1. amorphous Si3N4 with 4.3 NH2 and 4.3 NH per nm², H2 adsorbed on a full inhibitor layer of trichloro(propyl)silane (bound by Si(nPr)Cl3 + H* → SiC3H7Cl2* + HCl; 2.6 per nm²), 1.16 nm² cell: transition-state theory on HSE06-D3(BJ)//r²SCAN+rVV10 (remark: r2SCAN+rVV10 missed its lab check on layers' densities and losses; one patch of a glass that a learned potential made; the slab has a lower form) log10 of the molecular desorption rate constant in s⁻¹ at 150 °C 12.9, log10 of the molecular desorption rate constant in s⁻¹ at 250 °C 12.9, log10 of the molecular desorption rate constant in s⁻¹ at 350 °C 12.8, log10 of the molecular desorption rate constant in s⁻¹ at 450 °C 12.8
2. pristine (100) surface of TiN, bis(tert-butylimido)bis(dimethylamido)molybdenum adsorbed on a full inhibitor layer of bis(dimethylamino)dimethylsilane (bound by SiMe2(NMe2)2 → SiC4H12N* + C2H6N*; 1.1 per nm²), 1.78 nm² periodic slab model: transition-state theory on rev-vdW-DF2//r²SCAN+rVV10 (remark: not checked against measurements; with estimated vibrations) log10 of the molecular desorption rate constant in s⁻¹ at 150 °C 12.6